Simulation summary

Compound & Space group & Functional & 400–700 nm absorption cross section per volume of a sphere in water in the small-particle limit [μm²/μm³] & 700–1350 nm absorption cross section per volume of a sphere in water in the small-particle limit [μm²/μm³] \\
\hline
Sc₃P₂ & Pnma, #62 & r²SCAN & 13 & 9.7 \\
Ti3Nb3Ge2Si & P-62m & r²SCAN & 14 & 3.3 \\
Y₄MgRuCu₂ & R3̄m, #166 & r²SCAN & 20 & 8.3 \\
Hf₆CoPt₂ & Amm2, #38 & r²SCAN & 15 & 5.0 \\
Zr3Cu2Zn9 & Immm & r²SCAN & 18 & 5.5 \\
Ca₂Ag₉Zn₃ & C222, #21 & r²SCAN & 25 & 2.4 \\
SrMg8Pd4 & I4/mmm & r²SCAN & 30 & 3.0 \\
MgInGa₂ & P4/mmm, #123 & r²SCAN & 4.5 & 0.93 \\
Y3Ni2In4 & P-6 & r²SCAN & 13 & 4.6 \\
Sc₄Au₅Zn & P4/mmm, #123 & r²SCAN & 24 & 7.6 \\
TiPdSi & P2₁/m, #11 & r²SCAN & 14 & 3.4 \\
VSn₄ & Im3̄m, #229 & r²SCAN & 12 & 3.3 \\
YIn & Cmcm, #63 & r²SCAN & 20 & 7.6 \\
Ni₂Cu₃Al₃ & P6̄2m, #189 & r²SCAN & 15 & 5.4 \\
Ru₂GeSb & Pmc2₁, #26 & r²SCAN & 9.9 & 3.6 \\
Cs₂AgInAt₆ & Fm3̄m, #225 & r²SCAN+rVV10 & 5.7 & 5.9 \\
Zr₂NiAu₃Al₂ & P3m1, #156 & r²SCAN & 11 & 5.5 \\
CaMg₂Al₉ & R3̄m, #166 & r²SCAN & 7.1 & 2.0 \\
Ti₅TaAl₄ & P4/mmm, #123 & r²SCAN & 15 & 4.0 \\
Mg₂NiAuN & P4/mmm, #123 & r²SCAN & 20 & 4.9 \\
Ca₂Pt₄AuGa₃ & P4̄m2, #115 & r²SCAN & 22 & 5.0 \\
Ca₂Ru₂CAs₂ & C2/m, #12 & r²SCAN & 16 & 7.5 \\
La₂BeSb₄ & P4̄m2, #115 & r²SCAN+rVV10 & 14 & 7.3 \\
MgNi₃Al₉ & C2/m, #12 & r²SCAN & 10 & 3.1 \\